DFT results

O(2×1)/Mo(110) with threefold-hollow adsorption at θ_O = 0.5, surface Mo atom (bonded to O and 10 Mo, and to Cl of the adsorbate; 1.1 Å below the adsorbate-free surface's top heavy atom; one of 2 alike) beside intact adsorbed TaCl5, adsorbed at an areal density of 0.89/nm²; r2SCAN ΔSCF on r2SCAN+rVV10 geometries (remark: its lab check passed, but had no case like this; at best metastable, as a reacted form is lower); binding energy of the Mo 3d5/2 photoemission line (zero at the Fermi level, calibrated using one measured line) 228.13 eV; Mo 3d5/2 binding energy shift relative to the substrate peak 0.24 eV; initial-state part of BE(Mo 3d5/2) − BE(substrate Mo 3d5/2) 0.39 eV; ΔBE_final(Mo 3d5/2) vs. substrate peak -0.15 eV